First-principles data

Crystal; Symmetry; Theory; Remark; Result
orthorhombic Li2PbS3; Imm2; DFT (PBEsol); -; "polycrystalline shear modulus in the Voigt-Reuss-Hill approximation 10.86 GPa; Young's modulus E in the Hill approximation 29.24 GPa; Poisson's ratio from the Hill-averaged bulk and shear moduli 0.346; polycrystalline longitudinal sound velocity 3.437 km s⁻¹; shear sound speed (polycrystalline) 1.666 km s⁻¹"
Mo2Co3Ag; P-6m2; EAM (force field); -; "polycrystalline shear modulus in the Voigt-Reuss-Hill approximation 29.99 GPa; Young's modulus E in the Hill approximation 83.37 GPa; elastic stiffness c11 164.9 GPa; elastic stiffness c12 134.5 GPa; elastic stiffness c13 79.60 GPa; elastic stiffness c33 218.7 GPa"
rhombohedral lead hafnate; R3c; DFT (PBEsol); -; "polycrystalline shear modulus in the Voigt-Reuss-Hill approximation 65.36 GPa; Young's modulus E in the Hill approximation 167.3 GPa; elastic stiffness c11 250.5 GPa; elastic stiffness c12 113.5 GPa; elastic stiffness c13 70.28 GPa; elastic stiffness c33 168.5 GPa"
tetragonal IrRhPt10; I4/mmm; MACE-MPA-0 (machine-learned potential); -; "polycrystalline shear modulus in the Voigt-Reuss-Hill approximation 66.15 GPa; Young's modulus E in the Hill approximation 182.9 GPa; maximum zone-centre vibrational frequency of the computational cell 188.0 1/cm; ΔE_mix vs. P4/mmm RhPt5 and P4/mmm IrPt5 -1.946 meV atom⁻¹; Poisson's ratio from the Hill-averaged bulk and shear moduli 0.382; polycrystalline longitudinal sound velocity 4.154 km s⁻¹"
monoclinic MgZn4HgSe4Te2; Cm; SevenNet-l3i5 (machine-learned potential); -; "polycrystalline shear modulus in the Voigt-Reuss-Hill approximation 17.22 GPa; Young's modulus E in the Hill approximation 46.03 GPa; maximum zone-centre vibrational frequency of the computational cell 245.3 1/cm; ΔE_mix vs. P31m MgZn5Se4Te2 and P31m MgHg5Se4Te2 7.016 meV atom⁻¹; Poisson's ratio from the Hill-averaged bulk and shear moduli 0.337; polycrystalline longitudinal sound velocity 3.616 km s⁻¹"
orthorhombic Nb4VGe; Amm2; PET-MAD-S 1.6 (machine-learned potential); doubtful: the cell is unstable against strain in DFT; "polycrystalline shear modulus in the Voigt-Reuss-Hill approximation 28.52 GPa; Young's modulus E in the Hill approximation 80.49 GPa; Poisson's ratio from the Hill-averaged bulk and shear moduli 0.411; polycrystalline longitudinal sound velocity 4.810 km s⁻¹; shear sound speed (polycrystalline) 1.867 km s⁻¹; Debye temperature from elastic constants 246.3 K"
tetragonal CuHg2GaS4; I-4; r2SCAN meta-GGA; -; "polycrystalline shear modulus in the Voigt-Reuss-Hill approximation 24.08 GPa; Young's modulus E in the Hill approximation 64.83 GPa; elastic stiffness c11 91.60 GPa; elastic stiffness c12 62.03 GPa; elastic stiffness c13 60.07 GPa"
trigonal Sn4S6TeSe; P3m1; MACE-MPA-0+D3(BJ) (machine-learned potential); -; "polycrystalline shear modulus in the Voigt-Reuss-Hill approximation 22.01 GPa; Young's modulus E in the Hill approximation 54.54 GPa; maximum zone-centre vibrational frequency of the computational cell 299.8 1/cm; ΔE_mix vs. P-3m1 Sn2S3Se and P-3m1 Sn2S3Te 4.705 meV atom⁻¹; Poisson's ratio from the Hill-averaged bulk and shear moduli 0.239"
rhombohedral CuScAl4O8; R3m; SevenNet-0 (machine-learned potential); -; "polycrystalline shear modulus in the Voigt-Reuss-Hill approximation 80.16 GPa; Young's modulus E in the Hill approximation 211.1 GPa; elastic stiffness c11 303.3 GPa; elastic stiffness c12 129.4 GPa; elastic stiffness c13 129.0 GPa; elastic stiffness c33 348.7 GPa"
tetragonal LaZr2Ir2; I4/mmm; PET-MAD-S 1.6 (machine-learned potential); -; "polycrystalline shear modulus in the Voigt-Reuss-Hill approximation 18.92 GPa; Young's modulus E in the Hill approximation 53.79 GPa; elastic stiffness c11 168.0 GPa; elastic stiffness c12 94.41 GPa; elastic stiffness c13 85.97 GPa; elastic stiffness c33 163.2 GPa"
tetragonal SrMgSb; I4/mmm; PET-OMat-S (machine-learned potential); -; "polycrystalline shear modulus in the Voigt-Reuss-Hill approximation 25.50 GPa; Young's modulus E in the Hill approximation 62.59 GPa; elastic stiffness c11 69.71 GPa; elastic stiffness c12 38.30 GPa; elastic stiffness c13 14.13 GPa; elastic stiffness c33 73.66 GPa"
tetragonal Ru3AgCu2; P4/mmm; PET-OMAD-S (machine-learned potential); -; "polycrystalline shear modulus in the Voigt-Reuss-Hill approximation 51.96 GPa; Young's modulus E in the Hill approximation 144.1 GPa; elastic stiffness c11 289.8 GPa; elastic stiffness c12 223.1 GPa; elastic stiffness c13 177.2 GPa; elastic stiffness c33 220.2 GPa"